DFT results

Calculations on a Be_{Al} center in strontium aluminum niobate [Fm3̄m, No. 225] (sublattice concentration 1/4) with DFT (r2SCAN) (remark: doubtful) yield a total magnetic moment per cell of 0.292 μB and a largest single-site spin moment (m_max) of 0.026 μB. Calculations on a H_{O} center (site 1 of 2) in silica [P6₃22, No. 182] (sublattice concentration 1/24) with SevenNet-l3i5 (machine-learned potential) yield an energy of substitution of 5.48 eV. Calculations on a neutral Mo_{V} center (next to 2 S and 4 Se) in MoVS₃Se [Pmm2, No. 25] (24-atom supercell) with vdW-DF2 yield a mean density of states in a window of roughly ±0.4 eV centred on E_F of 0.499 states/eV per atom. Calculations on the (100) facet of Sc₂HfGe₂ [P4/mbm, No. 127] (film thickness 14.2 Å) with HSEsol yield a mean density of states in a window of roughly ±0.2 eV centred on E_F of 0.780 states/eV per atom. With r2SCAN+rVV10, we obtain for a Sn_{Ta} center (4-fold site) in Ta₅B₂P [Fmmm, No. 69] (sublattice concentration 1/20) an energy of substitution of 4.41 eV. With hybrid DFT (HSE06), we obtain for a neutral Pd vacancy (next to 4 Nb and 8 Pd) in NbPd6Cu [P4/mmm] (32-atom cell) a mean density of states in a window of roughly ±0.4 eV centred on E_F of 0.451 states/eV per atom. With GAM, we obtain for an As_{W} center (5-fold site) in La₂W₂O₉ [P1̄, No. 2] (sublattice concentration 1/4) (remark: doubtful: it includes the strain energy of another functional's geometry) an energy of substitution of 4.04 eV. Calculations on the (100) facet of Sc₂Ti₂Sn₂O [I4/mmm, No. 139] (film thickness 4.1 Å) with hybrid DFT (HSE06) yield a calculated VBM–CBM gap of 0.00 eV.